La3Al4 (Immm) by HSE06 → polycrystalline shear wave velocity 2.709 km/s, elastic-constant Debye temperature T_D 294.1 K
Nb4Pd3PtGe4 (Pm, No. 6) by r2SCAN → polycrystalline shear wave velocity 2.550 km/s, elastic-constant Debye temperature T_D 339.3 K
Hf4MoWSi4 (P4/m) by PET-OMat-S (machine-learned potential) → polycrystalline shear wave velocity 3.265 km/s, elastic-constant Debye temperature T_D 420.8 K
MgLaNO (Pca21) by PBEsol → polycrystalline shear wave velocity 2.710 km/s, elastic-constant Debye temperature T_D 362.8 K
AlVNb2O8 (Cm, No. 8) by PET-OMat-S (machine-learned potential) → polycrystalline shear wave velocity 3.896 km/s, elastic-constant Debye temperature T_D 555.0 K
V4Co2Ni3 (Fmm2, No. 42) by PET-OMat-S (machine-learned potential) → polycrystalline shear wave velocity 2.869 km/s, elastic-constant Debye temperature T_D 423.7 K
TiV3Mo4Pd4 (I4mm, No. 107) by PBEsol → polycrystalline shear wave velocity 2.904 km/s, elastic-constant Debye temperature T_D 397.8 K
Mg4SnGeO8 (F-43m, No. 216) by MACE-MPA-0 (machine-learned potential) → polycrystalline shear wave velocity 4.222 km/s, elastic-constant Debye temperature T_D 627.8 K